DFT results

r²SCAN run on Ge4Si5C5 in Cm, -1.2% uniaxial strain along [100] finished: lattice constant a = 15.19 Å, lattice constant b = 3.316 Å, lattice constant c = 8.088 Å, density = 4.281 g/cm³, mean distance to the nearest neighbour = 1.914 Å, shortest distance from Si to its first shell of neighbours = 1.917 Å